Computed values

1. In₂Sr₆NaO₆ (I4/mmm, #139): a learned potential, harmonic, on a structure that the potential relaxed and DFT didn't lowest optical phonon at Γ (negative if imaginary) by a learned potential 40 cm⁻¹, highest phonon at Γ without the LO shift by a learned potential 455 cm⁻¹, lowest phonon among the waves that double the cell (negative if imaginary) by a learned potential -30 cm⁻¹, most imaginary phonon (negative, or 0 if there is none) by a learned potential -30 cm⁻¹, top of the phonon spectrum by a learned potential 459 cm⁻¹
2. AlGd₂SbO₇ (Imma, #74): a learned potential, harmonic, on a structure that the potential relaxed and DFT didn't lowest optical phonon at Γ (negative if imaginary) by a learned potential -23 cm⁻¹, highest phonon at Γ without the LO shift by a learned potential 799 cm⁻¹, lowest phonon among the waves that double the cell (negative if imaginary) by a learned potential -17 cm⁻¹, most imaginary phonon (negative, or 0 if there is none) by a learned potential -23 cm⁻¹, top of the phonon spectrum by a learned potential 813 cm⁻¹
3. beryllium peroxide (BeO₂) (P6̄m2, #187): a learned potential, harmonic, on a structure that the potential relaxed and DFT didn't lowest optical phonon at Γ (negative if imaginary) by a learned potential 243 cm⁻¹, highest phonon at Γ without the LO shift by a learned potential 1147 cm⁻¹, lowest phonon among the waves that double the cell (negative if imaginary) by a learned potential -228 cm⁻¹, most imaginary phonon (negative, or 0 if there is none) by a learned potential -244 cm⁻¹, top of the phonon spectrum by a learned potential 1154 cm⁻¹
4. Na6Fe3(PO4)4 (I-43d), element: Na: a learned potential, harmonic, on a structure that the potential relaxed and DFT didn't lowest optical phonon at Γ (negative if imaginary) by a learned potential 51 cm⁻¹, highest phonon at Γ without the LO shift by a learned potential 1145 cm⁻¹, lowest phonon among the waves that double the cell (negative if imaginary) by a learned potential 47 cm⁻¹, most imaginary phonon (negative, or 0 if there is none) by a learned potential 0 cm⁻¹, top of the phonon spectrum by a learned potential 1147 cm⁻¹, mean phonon frequency by a learned potential 426 cm⁻¹
5. Y4Zr3TiO14 (R-3m): a learned potential, harmonic, on a structure that the potential relaxed and DFT didn't lowest optical phonon at Γ (negative if imaginary) by a learned potential -48 cm⁻¹, highest phonon at Γ without the LO shift by a learned potential 809 cm⁻¹, lowest phonon among the waves that double the cell (negative if imaginary) by a learned potential -47 cm⁻¹, most imaginary phonon (negative, or 0 if there is none) by a learned potential -48 cm⁻¹, top of the phonon spectrum by a learned potential 821 cm⁻¹
6. ZnCr3Ge3Ta5N16 (P1): a learned potential, harmonic, on a structure that the potential relaxed and DFT didn't lowest optical phonon at Γ (negative if imaginary) by a learned potential 62 cm⁻¹, highest phonon at Γ without the LO shift by a learned potential 844 cm⁻¹, lowest phonon among the waves that double the cell (negative if imaginary) by a learned potential 48 cm⁻¹, most imaginary phonon (negative, or 0 if there is none) by a learned potential 0 cm⁻¹, top of the phonon spectrum by a learned potential 844 cm⁻¹, mean phonon frequency by a learned potential 414 cm⁻¹
7. PbYInSe4 (Imma): a learned potential, harmonic, on a structure that the potential relaxed and DFT didn't lowest optical phonon at Γ (negative if imaginary) by a learned potential -22 cm⁻¹, highest phonon at Γ without the LO shift by a learned potential 208 cm⁻¹, lowest phonon among the waves that double the cell (negative if imaginary) by a learned potential 12 cm⁻¹, most imaginary phonon (negative, or 0 if there is none) by a learned potential -22 cm⁻¹, top of the phonon spectrum by a learned potential 219 cm⁻¹
8. elemental silver (Ag) (P2/m, #10): a learned potential, harmonic, on a structure that the potential relaxed and DFT didn't lowest optical phonon at Γ (negative if imaginary) by a learned potential -9 cm⁻¹, highest phonon at Γ without the LO shift by a learned potential 190 cm⁻¹, lowest phonon among the waves that double the cell (negative if imaginary) by a learned potential -9 cm⁻¹, most imaginary phonon (negative, or 0 if there is none) by a learned potential -9 cm⁻¹, top of the phonon spectrum by a learned potential 197 cm⁻¹